Computed values

At the r2SCAN level, Zr2Sc4S9 [P-3c1] shows a Sc 3d electron count per atom (filled states) of 1.6, a Zr 4d electron count per atom (filled states) of 2.7, a S 3p electron count per atom (filled states) of 4.8 and an occupied S 3p band centre relative to EF of -4.08 eV. At the r2SCAN+rVV10 level, CeCa2LiTe4 [P2/m] shows a Ce 5d electron count per atom (filled states) of 1.8, a Ce 4f electron count per atom (filled states) of 1.3, a mean energy of the filled cerium 4f states measured from the valence band edge of -0.16 eV, a Te 5s electron count per atom (filled states) of 1.8, a mean energy of the filled tellurium 5s states measured from the valence band edge of -10.55 eV and a Te 5p electron count per atom (filled states) of 5.1. According to r2SCAN, In2RhSm [Cmcm] has a Sm 5d electron count per atom (filled states) of 2.1, an occupied Sm 5d band centre relative to EF of -2.47 eV, a Rh 4d electron count per atom (filled states) of 8.5, an occupied Rh 4d band centre relative to EF of -2.30 eV, an In 5s electron count per atom (filled states) of 1.1 and an occupied In 5s band centre relative to EF of -6.15 eV. At the r2SCAN level, Ca2Ni4SiP3 [P4mm] shows a Ni 3d electron count per atom (filled states) of 8.9, an occupied Ni 3d band centre relative to EF of -2.29 eV, a Si 3p electron count per atom (filled states) of 3.3, an occupied Si 3p band centre relative to EF of -3.71 eV, a P 3p electron count per atom (filled states) of 4.0 and an occupied P 3p band centre relative to EF of -4.65 eV. According to r2SCAN, Zn3CuPt2Hf3 [P-62m] has a Hf 5d electron count per atom (filled states) of 3.3, an occupied Hf 5d band centre relative to EF of -2.74 eV, a Pt 5d electron count per atom (filled states) of 8.9, an occupied Pt 5d band centre relative to EF of -4.34 eV, a Cu 3d electron count per atom (filled states) of 9.7 and an occupied Cu 3d band centre relative to EF of -3.34 eV. According to r2SCAN, BiRh2Sb [P-6m2] has a Sb 5s electron count per atom (filled states) of 1.6, an occupied Sb 5s band centre relative to EF of -10.11 eV, a Sb 5p electron count per atom (filled states) of 3.1 and an occupied Sb 5p band centre relative to EF of -3.99 eV. At the r2SCAN+rVV10 level, Bi3Au2Sr2 [C2/m] shows an Au 5d electron count per atom (filled states) of 9.7, an occupied Au 5d band centre relative to EF of -4.48 eV, a Bi 6s electron count per atom (filled states) of 1.9, an occupied Bi 6s band centre relative to EF of -10.95 eV, a Bi 6p electron count per atom (filled states) of 3.7 and an occupied Bi 6p band centre relative to EF of -2.73 eV. According to r2SCAN, Ca3PtZn [P21/c] has a Pt 5d electron count per atom (filled states) of 9.5, an occupied Pt 5d band centre relative to EF of -3.14 eV, a Zn 3d electron count per atom (filled states) of 10 and an occupied Zn 3d band centre relative to EF of -7.30 eV.